With r2SCAN+rVV10, we obtain for one N atom on free-standing monolayer h-BN with a single B vacancy whose 3 rim atoms are replaced by O (at the transition state for passing through) (remark: the highest hop lies on one face, not in the crossing; the top is a crossing of two spin states, not a saddle; changing places with one of the sheet's atoms may be far easier) a separation from the middle plane of the host sheet of 1.80 Å, a Bader charge on N of -0.44 e, an on-site magnetic moment of N within the PAW radius of 0.91 Bohr magnetons, a shortest distance between the guest N and the B atoms of the sheet of 1.67 Å, a max. atomic displacement (sheet) of 0.35 Å and a sheet distortion energy ΔE_dist of 0.56 eV.

With a mean-field microkinetic model on r2SCAN+rVV10//rev-vdW-DF2 (worse than guessing on published processes), we obtain for thermal ALD of ZrAl3 on Al-terminated D023-ZrAl3(110) from Zr(N(CH3)2)3Cp, then Al(CH3)3 (doses: 10 Pa for 2 s then 100 Pa for 10 s, with 5 s purges) (remark: this model missed its lab check; the model has no sink for the precursor's carbon, so any that stays limits growth; no growth of ZrAl3, with solid C favoured; that may be false, as this functional puts deposition too far uphill) a net Al GPC at 200 °C of 0.00 atoms/nm² and a net Zr GPC at 200 °C of 0.00 atoms/nm².

Calculations on the intermediate in the aqueous oxidation of the Si-Si bond of Si(SiH3)3-SiH3 (a cluster model of silicon) by peracetic acid with HF (3 further explicit waters, etchant at 1 mol/L, its parts already together, multistep oxidation; at this point: with the bond whole) with B3LYP-D4/C-PCM yield a Si–Si distance to the leaving group of 2.361 Å.

Calculations on a B–vacancy defect pair (B_C–V_C) in 4H-SiC (C_k–C_k site pair, M(q = +1) = 0 μ_B, M(q = 0) = 1 μ_B) with HISS (remark: the carrier changes its orbital on the way; such barriers missed their lab check, and real ones can be far lower) yield a nonradiative electron capture barrier in the Marcus approximation, charge state +1 before capture of 0.18 eV, a classical h⁺ capture barrier (CCD curve crossing, q_initial = 0) of 1.08 eV and a Marcus-theory energy barrier to hole capture, initial charge 0 of 0.99 eV.